With PBEsol, we obtain for monoclinic Ba2 O5 S1 (#5) (remark: doubtful: two programs disagree under PBEsol) an effective mass of electrons of 1.31 m_e.
With PBEsol, we obtain for tetragonal Al8 As1 In2 N8 Sb1 (#81) an effective mass of electrons of 0.18 m_e.
Calculations on monoclinic S6 Sr1 W2 (#12) with PBEsol yield an effective mass of electrons of 0.47 m_e.
With PBEsol, we obtain for monoclinic Ag1 O2 Sr1 (#12) an effective mass of electrons of 0.42 m_e.
Calculations on AgGaOS (P21/c) with PBEsol yield an effective mass of electrons of 0.34 m_e.
Calculations on ScIn3Ga4O12 (C2/m) with r2SCAN+D3(BJ) yield an effective mass of electrons of 0.26 m_e.
Calculations on orthorhombic Pd1 Rb2 S1 Se1 (#36) with HISS yield an effective mass of electrons of 0.68 m_e.
Calculations on CuHg2AlS4 (I-4) with TASK yield an effective mass of electrons of 0.19 m_e.
Calculations on monoclinic zinc monosulfide (#8) with PBEsol yield an effective mass of electrons of 0.17 m_e. Experiment gives ZnS (phase not stated) an electron mass of 0.27 m_e (300 K, zincblende and wurtzite not distinguished).
Calculations on orthorhombic Al4 As2 In1 P3 (#44) with PBEsol (remark: doubtful) yield an effective mass of electrons of 0.33 m_e.
With MS1, we obtain for monoclinic Ga2 In2 N5 Sc1 (#8) an effective mass of electrons of 0.19 m_e.
Calculations on Sc2Bi2Sb2Te9 (Cm) with r2SCAN+D3(BJ) (remark: doubtful: differences from other cells or methods may come from unequal k-meshes, smearings or other settings) yield an effective mass of electrons of 1.05 m_e.
With r2SCAN+D3(BJ), we obtain for HfPtS3Se (Pm) an effective mass of electrons of 0.46 m_e.
Calculations on Cd2In2O5 (R3m) with r²SCAN yield an effective mass of electrons of 0.14 m_e.
Calculations on monoclinic As1 P1 Se3 (#12) with rev-vdW-DF2 (remark: doubtful) yield an effective mass of electrons of 0.13 m_e.
Calculations on SbSeO (C2) with HSE06+D3(BJ) yield an effective mass of electrons of 0.42 m_e.